First-principles data

trirutile CoTa2O6, at 600 K; r2SCAN+U; frequency ω at which the normalized cumulative κ_L of 100 nm grains reaches 50%: 91 cm^-1; frequency ω at which the normalized cumulative κ_L of 100 nm grains reaches 90%: 320 cm^-1
BiAl2S4 (space group #126); DFT-r2SCAN; average vibrational frequency of the bismuth atoms: 75 cm^-1; average vibrational frequency of the aluminum atoms: 327 cm^-1; average vibrational frequency of the sulfur atoms: 248 cm^-1
tau-MnAl (space group #123), Mn 2p core electrons, reference: ferromagnetic MnP, in space group 62; DFT-r2SCAN; E_B referred to the Fermi level: 638.38 eV; BE shift: -0.32 eV; core-level shift excluding final-state screening: -0.72 eV; screening correction to the initial-state core-level shift: 0.40 eV
Cs2Pd3Se4 (space group #69), at 300 K; r2SCAN+rVV10; intragrain lattice thermal conductivity along a for a grain size of 100 nm: 2.2 W/(m·K); lattice thermal conductivity along the b axis within a single 100 nm grain: 2.1 W/(m·K); κ_L ∥ c (within one 100 nm grain): 0.37 W/(m·K)
LaTeCl (space group P4/nmm); r2SCAN+rVV10; root mean square atomic displacement (La, ∥ c, 298 K): 0.091 Å; La RMS displacement ⊥ c at 298 K: 0.088 Å; root mean square atomic displacement (Te, ∥ c, 298 K): 0.089 Å; Te RMS displacement ⊥ c at 298 K: 0.094 Å; root mean square atomic displacement (Cl, ∥ c, 298 K): 0.102 Å; Cl RMS displacement ⊥ c at 298 K: 0.096 Å
Ba2In2O5 (space group Ima2), In 3d core level, reference: indium, in space group 139; DFT-r2SCAN; binding energy with respect to the top of the valence band: 443.16 eV; BE shift: -0.74 eV; core-level shift excluding final-state screening: -2.32 eV; screening correction to the initial-state core-level shift: 1.58 eV
SrBOF3 (space group #14), at 600 K; DFT-r2SCAN; frequency ω at which the normalized cumulative κ_L of 100 nm grains reaches 50%: 153 cm^-1; frequency ω at which the normalized cumulative κ_L of 100 nm grains reaches 90%: 884 cm^-1
CdGaSbTe (space group #160), hole transport; r2SCAN + spin-orbit coupling (remark: The undoped crystal's own electrons and holes change the coefficient by 10 μV/K or more up to 10¹⁸ per cm³ at 300 K, up to 10¹⁹ at 600 K and up to 10¹⁹ at 900 K, and the second set's often at heavier doping and lower temperature too. Those values, of which some even have their sign reversed, hang on the gap, and on giving electrons and holes the same relaxation time. r2SCAN usually makes a gap too narrow. HSE06 gives these bands a gap of 0.41 eV); peak τ-scaled power factor σS²/τ at room temperature: 3.9 ×10¹⁰ W/(m K² s); peak τ-scaled power factor σS²/τ at 600 K: 13 ×10¹⁰ W/(m K² s); peak τ-scaled power factor σS²/τ at 900 K: 26 ×10¹⁰ W/(m K² s)
Ruddlesden-Popper K3Zn2F7, at 300 K; DFT-r2SCAN; κ_L along a: 2.4 W/(m·K); lattice thermal conductivity along [010]: 2.4 W/(m·K); κ_L along c: 1.4 W/(m·K)
CaRh2B2 (space group Fddd); DFT-r2SCAN; phonon energy at which the cumulative resistivity at 77 K reaches 50% of its total: 16 meV
CsAu(NH3) (space group C2/c), electrons; r2SCAN + spin-orbit coupling (remark: The undoped crystal's own electrons and holes change the coefficient by 10 μV/K or more up to 10¹⁸ per cm³ at 900 K, and the second set's often at heavier doping and lower temperature too. Those values hang on the gap, and on giving electrons and holes the same relaxation time. r2SCAN usually makes a gap too narrow. HSE06 gives these bands a gap of 1.08 eV); S (900 K, doping 1e+18 cm⁻³): -600 μV/K; S (900 K, doping 1e+19 cm⁻³): -474 μV/K; S (900 K, doping 1e+20 cm⁻³): -279 μV/K; S (900 K, doping 1e+21 cm⁻³): -103 μV/K
NaCrSe2 (space group #166); DFT-r2SCAN; average vibrational frequency of the sodium atoms: 153 cm^-1; average vibrational frequency of the chromium atoms: 217 cm^-1; average vibrational frequency of the selenium atoms: 147 cm^-1